Calculated properties

Ir₃Hf₂Mg(101) surface (space group P4/mmm) (6.0 Å thick layer) was studied in MS0, where its work function φ equals 3.83 eV.